First-principles data

Ca1 Pb2 Te3 (space group Immm) by PET-OMat-S (machine-learned potential) -> isotropic shear modulus μ (Hill approximation) 20.64 GPa, Hill-averaged Young's modulus 52.47 GPa, ν (Hill average) 0.271, longitudinal acoustic velocity (polycrystalline average) 3.138 km s⁻¹, transverse acoustic velocity v$_T$ in polycrystalline form 1.758 km s⁻¹, θ$_D$^el 178.6 K
Ge1 Zr2 (space group P4/nmm) by PET-MAD-S 1.6 (machine-learned potential) -> isotropic shear modulus μ (Hill approximation) 39.45 GPa, Hill-averaged Young's modulus 105.3 GPa, elastic tensor component C$_{11}$ 124.8 GPa, elastic tensor component C$_{12}$ 100.1 GPa, elastic tensor component C$_{13}$ 75.00 GPa, elastic tensor component C$_{33}$ 213.8 GPa
WTiIr2O8 (space group Cmm2) by PET-OMat-S (machine-learned potential) -> isotropic shear modulus μ (Hill approximation) 97.47 GPa, Hill-averaged Young's modulus 256.5 GPa, ν (Hill average) 0.316, longitudinal acoustic velocity (polycrystalline average) 6.291 km s⁻¹, transverse acoustic velocity v$_T$ in polycrystalline form 3.265 km s⁻¹, θ$_D$^el 485.4 K
NaTaF6 (space group P42/mcm) by PET-MAD-S 1.6 (machine-learned potential) -> isotropic shear modulus μ (Hill approximation) 4.30 GPa, Hill-averaged Young's modulus 12.35 GPa, elastic tensor component C$_{11}$ 56.71 GPa, elastic tensor component C$_{12}$ 26.05 GPa, elastic tensor component C$_{13}$ 19.98 GPa, elastic tensor component C$_{33}$ 46.91 GPa
Ba2 Pd1 S1 (space group R$\bar{3}$m) by MACE-MPA-0 (machine-learned potential) -> isotropic shear modulus μ (Hill approximation) 14.24 GPa, Hill-averaged Young's modulus 36.70 GPa, elastic tensor component C$_{11}$ 47.18 GPa, elastic tensor component C$_{12}$ 16.84 GPa, elastic tensor component C$_{13}$ 21.05 GPa, elastic tensor component C$_{33}$ 48.33 GPa
gallium monosulfide (GaS) (space group P$\bar{3}$m1) by PET-OMAD-S+D3(BJ) (machine-learned potential) -> isotropic shear modulus μ (Hill approximation) 25.91 GPa, Hill-averaged Young's modulus 64.29 GPa, elastic tensor component C$_{11}$ 115.2 GPa, elastic tensor component C$_{12}$ 33.05 GPa, elastic tensor component C$_{13}$ 16.09 GPa, elastic tensor component C$_{33}$ 48.89 GPa
Ba1 Mn1 O6 W1 (space group P312) by r²SCAN -> isotropic shear modulus μ (Hill approximation) 42.80 GPa, Hill-averaged Young's modulus 112.8 GPa, elastic tensor component C$_{11}$ 216.5 GPa, elastic tensor component C$_{12}$ 100.9 GPa, elastic tensor component C$_{13}$ 60.30 GPa, elastic tensor component C$_{33}$ 118.1 GPa
Ta1 W7 (space group P4/mmm) by GFN1-xTB (tight binding) -> isotropic shear modulus μ (Hill approximation) 155.0 GPa, Hill-averaged Young's modulus 401.0 GPa, elastic tensor component C$_{11}$ 565.0 GPa, elastic tensor component C$_{12}$ 153.6 GPa, elastic tensor component C$_{13}$ 250.1 GPa, elastic tensor component C$_{33}$ 469.9 GPa